Formula	Symmetry	Theory	Result
AuBe12	I4/mmm	DFT (r2SCAN)	average partial charge on gold by Bader partitioning -1.48 e; average partial charge on beryllium by Bader partitioning 1.19 e
C12H32Cl2MgN4O6	P-1	r²SCAN+rVV10	effective mass of electrons at an angle of 21° to [10−1] 2.5 mₑ; effective mass of electrons at an angle of 19° to [111] 2.9 mₑ; me* at 15° from b 3.6 mₑ